r²SCAN predicts that A15 V3Sb has a crystallographic density Dx of 7.69 g/cm3 and a DOS at EF of 0.43 per eV per atom.
Measurements on CaSeO4 (tetragonal, I41/a) find a density of 3.93 g/cm³. r²SCAN predicts that monazite-type CaSeO4 has a crystallographic density Dx of 3.87 g/cm3, a formation energy with respect to competing phases of 8 meV/atom and an E_coh of 4.47 eV per atom.
r2SCAN+rVV10 predicts that alpha-Hf2O(PO4)2 has a crystallographic density Dx of 5.61 g/cm3, a formation energy with respect to competing phases of -27 meV/atom and an E_coh of 6.70 eV per atom.
r2SCAN+rVV10 gives Nb3Mo2 intermetallic in P-3m1 a crystallographic density Dx of 9.02 g/cm3, a formation energy with respect to competing phases of 520 meV/atom, an E_coh of 6.06 eV per atom and a DOS at EF of 1.19 per eV per atom.
r²SCAN gives Mg4Au2In5 intermetallic in P2/m a crystallographic density Dx of 7.40 g/cm3, a formation energy with respect to competing phases of 17 meV/atom, an E_coh of 2.62 eV per atom and a DOS at EF of 0.31 per eV per atom.
revTPSS predicts that Sc3Mg2Tc intermetallic in P-3m1 has a crystallographic density Dx of 3.90 g/cm3 and a DOS at EF of 0.85 per eV per atom.
r2SCAN+D4 gives the lithium tantalum oxide LiTaO2 in P63/mmc a crystallographic density Dx of 9.70 g/cm3 and a formation energy with respect to competing phases of -35 meV/atom.
r2SCAN+D4 gives the cerium molybdenum oxide CeMo2O8 in P-3m1 a crystallographic density Dx of 4.48 g/cm3 and a formation energy with respect to competing phases of 33 meV/atom.